Simulation summary

When the (001) face of Ti3Re6Al (Amm2) is calculated with PBEsol, the γ_surf is 2.83 J m-2.

We ran r2SCAN on NaGa4F12 (Im-3) and found that its magnetic moment per atom is 0.00 μB/atom.